r2SCAN gives MoTiGe (Pnma, No. 62) an imaginary part of the interband dielectric function at 3 eV of 21 and an imaginary part of the interband dielectric function at 5 eV of 8.9.
r2SCAN gives GaZn2CuLa (Imm2, No. 44) an imaginary part of the interband dielectric function at 0.5 eV of 67, an imaginary part of the interband dielectric function at 0.75 eV of 54, an imaginary part of the interband dielectric function at 1 eV of 38, an imaginary part of the interband dielectric function at 1.25 eV of 26, an imaginary part of the interband dielectric function at 1.5 eV of 18 and an imaginary part of the interband dielectric function at 2 eV of 17.